Calculated properties

Sc2ZrN2 (space group R-3m) was studied in r2SCAN, where its ⟨q_Bader⟩(Sc) equals 1.13 e, its ⟨q_Bader⟩(Zr) equals 1.93 e and its ⟨q_Bader⟩(N) equals -2.01 e.